Simulation summary

- magnesium and molybdenum co-doped tetragonal-phase HfO2 (P42/nmc), at 6.25% and 6.25% of cation sites, respectively, stress-free, one quasi-random Hf28Mg2Mo2O64 cell: r2SCAN+rVV10 (remark: the tetragonal cell is distorted, and is tetragonal only on average) mean Born effective charge of Mg 2.34 e, mean Born effective charge of Hf 5.26 e, mean Born effective charge of Mo 5.97 e, mean Born effective charge of O -2.56 e
- tetragonal (P42/nmc) HfO2 doped with Mg on 3.12% of the cation sites, with compensating vacancies on 1.56% and uncompensated vacancies on 1.56% of the O sites, stress-free, one quasi-random Hf31MgO62 cell: r2SCAN+rVV10 (remark: the tetragonal cell is distorted, and is tetragonal only on average; the cell is held, and may deform if free) mean Born effective charge of Mg 2.29 e, mean Born effective charge of Hf 5.18 e, mean Born effective charge of O -2.63 e